Computed values

Compound; Symmetry; System; Functional; Remark; Highest phonon energy ħω_max [meV]
cubic Laves phase Cr2Nb; -; -; DFT (r2SCAN); -; 51
1T-platinum disulphide; -; conduction-band electrons; PBEsol on HSE06 bands with spin–orbit coupling; The power factor isn't converged with the carriers' mesh of wavevectors; 44
Pd2As; Cmc21; -; DFT (r2SCAN); -; 29
RuPdP; F-43m; -; DFT (r2SCAN); -; 50